Simulation summary

HSE06 predicts that Mn8BC3 [P422] has a density of states within about 0.4 eV of the Fermi energy of 0.695 states/eV per atom and a maximum zone-centre vibrational frequency of the computational cell of 560.8 cm⁻¹. PBEsol+SOC predicts that CsCl-type LuZn has a density of states within about 0.4 eV of the Fermi energy of 0.768 states/eV per atom. optB86b-vdW predicts that Co2Pt [P-3m1] has a density of states within about 0.4 eV of the Fermi energy of 1.039 states/eV per atom, a degree of spin polarisation around EF of -59.72 % and a maximum local spin moment of 1.765 μ_B. r²SCAN+SOC predicts that Nb3ZnPt4 [I4/mmm] has a density of states within about 0.4 eV of the Fermi energy of 0.641 states/eV per atom and a ΔH_mix relative to NbPt (P4/mmm) and ZnPt (P4/mmm) of 125.7 meV atom⁻¹. r²SCAN+SOC predicts that Nb3W [Pm-3n] has a density of states within about 0.4 eV of the Fermi energy of 1.131 states/eV per atom. LDA predicts that copper molybdate-III (-3% biaxial strain in the (010) plane) (remark: not the ground state) has a density of states within about 0.4 eV of the Fermi energy of 0.392 states/eV per atom and a maximum local spin moment of 0.000 μ_B. GGA-PBEsol gives L10 IrMn (+0.75% uniaxial strain along [001]) a density of states within about 0.4 eV of the Fermi energy of 0.987 states/eV per atom, a maximum zone-centre vibrational frequency of the computational cell of 287.6 cm⁻¹, a maximum local spin moment of 2.000 μ_B, an E_strain of 0.814 meV atom⁻¹ and an axial stress under uniaxial loading (tensile positive) of 2.526 GPa. HISS gives ordered Sr2Mg0.5Zn0.5AlIn2 [P1] a density of states within about 0.4 eV of the Fermi energy of 0.319 states/eV per atom. PBEsol+SOC predicts that Co3RuAl2 [P4mm] has a density of states within about 0.4 eV of the Fermi energy of 0.961 states/eV per atom, a maximum local spin moment of 1.386 μ_B and a largest absolute orbital contribution to an atom's magnetic moment of 0.043 μ_B. GGA-PBEsol gives HfIn5Pt4 [C2/m] a density of states within about 0.4 eV of the Fermi energy of 0.275 states/eV per atom, a Voigt–Reuss–Hill shear modulus of 46.48 GPa, a Young's modulus (Voigt–Reuss–Hill average) of 124.8 GPa, a maximum zone-centre vibrational frequency of the computational cell of 185.0 cm⁻¹, a ΔH_mix relative to Hf3Pt2 (P-3m1) and In3Pt2 (P-3m1) of -50.21 meV atom⁻¹ and a ν_VRH of 0.343. r²SCAN gives Rh3Pd3Zn3InGa2 [Cmm2] (at 8 GPa) a density of states within about 0.4 eV of the Fermi energy of 0.313 states/eV per atom. rev-vdW-DF2 gives InAu2Bi [P1] a density of states within about 0.4 eV of the Fermi energy of 0.392 states/eV per atom.